Computed values

Within DFT (PBE), cubic HgLi₆Cl₈ [No. 225] is found to have a formation energy of -1.57 eV per atom.

Within DFT (r2SCAN), trigonal Pb₂Si₆C₅Ge₃ [No. 156] (remark: doubtful: it includes the strain energy of another functional's geometry) is found to have a formation energy of 0.38 eV per atom.